Computed values

crystal  case  theory  remark  log10 uptake-rate ratio, W(110) over SiOCH, at 150 °C (lower bound)  upper limit of log10 of the uptake rate on W(110) over that on SiOCH at 150 °C
bare W(110) versus methylated amorphous SiO2 (a model of SiOCH), with 2.8 Si-CH3 and 1.4 OH per nm²  initial uptake of bis(ethylcyclopentadienyl)ruthenium after the inhibitor aniline (100 Pa; a full layer wherever it stays), precursor pressure of 10 Pa  transition-state theory on rev-vdW-DF2//r²SCAN+rVV10 (no better than guessing on published processes)  this method missed its lab check on sticking probabilities; first steps on ideal surfaces, not a film's selectivity; one patch of a glass that a learned potential made; the limits are for a further step that takes 1 s or no time; the slab may have a lower form; this approach missed its lab check on selectivity; uptake on SiOCH is rough; uptake on W(110) may be too high  19.0  21.9